When NaRhSe2 (space group R-3m) is calculated with r²SCAN, the lattice constant a is 3.778 Å, the unit-cell edge length c is 19.76 Å, the mass per unit volume is 5.790 g/cm³, the average nearest-neighbor distance is 2.635 Å and the avg. distance from Rh to its 6 NNs is 2.520 Å.